| Formula | Space group | Theory | Remark | Energy of mixing from HfNiSn and ZrNiSn in the F-43m structure [meV/atom] |
|---|---|---|---|---|
| HfZrNi2Sn2 | P-4m2 | TPSS | doubtful: it includes the strain energy of another functional's geometry | 0.309 |